Within HSE06 hybrid DFT, the Y-Ga pair (Y_Al–Ga_Al) in corundum (Al2O3) (in its lowest form at each charge) (remark: not checked against measurements) is found to have a relaxation volume (charge +1, Fermi level at the valence band top) of 17.0 Å³ and a relaxation volume (charge +1, Fermi level at the conduction band bottom) of 25.2 Å³.
Within HSE06 hybrid DFT, Mg on Hf's site next to Y on Zr's site in HfZrO4 (Pc) (an ordered alloy, in its lowest form at each charge) (remark: not checked against measurements) is found to have a relaxation volume (charge -1, Fermi level at the valence band top) of 7.6 Å³, a relaxation volume (charge -1, Fermi level at the conduction band bottom) of 5.8 Å³, a slope of the formation energy with tensile biaxial strain in the (001) plane (charge -1, Fermi level at the valence band top) of -134 meV/% and a slope of the formation energy with tensile strain under uniaxial stress along [100] (charge -1, Fermi level at the valence band top) of 8 meV/%.
Within r2SCAN meta-GGA, the S-Mg pair (S_O–Mg_Hf) in m-HfO2 (in its lowest form at each charge) (remark: not checked against measurements) is found to have a relaxation volume (charge +2, Fermi level at the valence band top) of 6.9 Å³, a relaxation volume (charge +2, Fermi level at the conduction band bottom) of 8.6 Å³, a slope of the formation energy with tensile biaxial strain in the (001) plane (charge +2, Fermi level at the valence band top) of -148 meV/% and a slope of the formation energy with tensile strain under uniaxial stress along [100] (charge +2, Fermi level at the valence band top) of -14 meV/%.
Within HSE06 hybrid DFT, a substitutional Au impurity at the In site (Au_In) in zinc-blende InP (F-43m, cubic) (in its lowest form at each charge) is found to have a relaxation volume (charge -2, Fermi level at the valence band top) of -6.1 Å³, a relaxation volume (charge -2, Fermi level at the conduction band bottom) of -34.4 Å³, a slope of the formation energy with tensile biaxial strain in the (001) plane (charge -2, Fermi level at the valence band top) of 24 meV/% and a slope of the formation energy with tensile strain under uniaxial stress along [110] (charge -2, Fermi level at the valence band top) of 12 meV/%.
Within r2SCAN meta-GGA, the La-B pair (La_Hf–B_Si) in zircon-type HfSiO4 (in its lowest form at each charge) (remark: not checked against measurements) is found to have a relaxation volume (charge -1, Fermi level at the valence band top) of 10.8 Å³ and a relaxation volume (charge -1, Fermi level at the conduction band bottom) of 6.9 Å³.
The vacancy-W pair (V_Ta–W_Ta) in theta-TaN (P-6m2, hexagonal) (in the lowest form on its migration path) was studied in DFT (PBEsol) (remark: a rival form or path lies close; not checked against measurements), where its relaxation volume equals -5.4 Å³.
A zinc–selenium divacancy (V_Zn–V_Se) in zinc-blende ZnSe (F-43m, cubic) (in its lowest form at each charge) was studied in r2SCAN meta-GGA (remark: not checked against measurements), where its relaxation volume (charge +1, Fermi level at the valence band top) equals 4.2 Å³, its relaxation volume (charge +1, Fermi level at the conduction band bottom) equals 14.7 Å³, its slope of the formation energy with tensile biaxial strain in the (001) plane (charge +1, Fermi level at the valence band top, minimum over orientations) equals -37 meV/%, its slope of the formation energy with tensile biaxial strain in the (001) plane (charge +1, Fermi level at the valence band top, maximum over orientations) equals -2 meV/%, its slope of the formation energy with tensile strain under uniaxial stress along [110] (charge +1, Fermi level at the valence band top, minimum over orientations) equals -31 meV/% and its slope of the formation energy with tensile strain under uniaxial stress along [110] (charge +1, Fermi level at the valence band top, maximum over orientations) equals 9 meV/%.
Within HSE06 hybrid DFT, the Sc-Sc pair (Sc_Zr–Sc_Zr) in m-ZrO2 (in its lowest form at each charge) (remark: not checked against measurements) is found to have a relaxation volume (charge 0) of -1.2 Å³, a slope of the formation energy with tensile biaxial strain in the (001) plane (charge 0) of -4 meV/% and a slope of the formation energy with tensile strain under uniaxial stress along [100] (charge 0) of -17 meV/%.
Within HSE06 hybrid DFT, Rh at a substitutional site (Rh_Ge) in Ge-I (in its lowest form at each charge) is found to have a relaxation volume (charge +1, Fermi level at the valence band top) of -4.1 Å³, a relaxation volume (charge +1, Fermi level at the conduction band bottom) of 4.0 Å³, a slope of the formation energy with tensile biaxial strain in the (001) plane (charge +1, Fermi level at the valence band top) of 24 meV/% and a slope of the formation energy with tensile strain under uniaxial stress along [110] (charge +1, Fermi level at the valence band top) of 12 meV/%.
The Be-Be pair (Be_B–Be_B) in cubic BN (in its lowest form at each charge) was studied in DD-r²SCAN (remark: the spin is unsure; not checked against measurements), where its relaxation volume (charge 0) equals 5.5 Å³, its slope of the formation energy with tensile biaxial strain in the (001) plane (charge 0, minimum over orientations) equals -249 meV/%, its slope of the formation energy with tensile biaxial strain in the (001) plane (charge 0, maximum over orientations) equals -163 meV/%, its slope of the formation energy with tensile strain under uniaxial stress along [110] (charge 0, minimum over orientations) equals -145 meV/% and its slope of the formation energy with tensile strain under uniaxial stress along [110] (charge 0, maximum over orientations) equals -16 meV/%.
Within r2SCAN meta-GGA, a S interstitial (S_i) in alpha-quartz GeO2 (in the lowest form on its migration path) (remark: a rival form or path lies close; not checked against measurements) is found to have a relaxation volume (charge 0) of 28.6 Å³.
Within HSE06 hybrid DFT, Sn on Si's site next to Te on Si's site in diamond cubic Si (Fd-3m) (in its lowest form at each charge) is found to have a relaxation volume (charge +1, Fermi level at the valence band top) of 23.2 Å³, a relaxation volume (charge +1, Fermi level at the conduction band bottom) of 20.4 Å³, a slope of the formation energy with tensile biaxial strain in the (001) plane (charge +1, Fermi level at the valence band top) of -179 meV/%, a slope of the formation energy with tensile strain under uniaxial stress along [110] (charge +1, Fermi level at the valence band top, minimum over orientations) of -100 meV/% and a slope of the formation energy with tensile strain under uniaxial stress along [110] (charge +1, Fermi level at the valence band top, maximum over orientations) of -67 meV/%.